Within DFT-PBEsol, Ga at the B position in LaOs2B2 in Fddd (substitution level 1/12) is found to have a density of states within about 0.4 eV of the Fermi energy of 0.463 states/eV per atom.
Within rVV10, a neutral Zr-on-Hf antisite defect (site 1 of 2) in Hf2Zr2TiSe10 in P3m1 (calculated in a cell of 45 atoms) is found to have a density of states within about 0.4 eV of the Fermi energy of 0.216 states/eV per atom.
A neutral S vacancy defect (site 1 of 2) in TiMo3S2Se6 in P3m1 (calculated in a cell of 48 atoms) was studied in rVV10, where its density of states within about 0.4 eV of the Fermi energy equals 0.232 states/eV per atom.
Within HSEsol, Cl at the Se position (site 2 of 2) in La4IrSe2S in P2/m (substitution level 1/8) is found to have a density of states within about 0.4 eV of the Fermi energy of 0.510 states/eV per atom.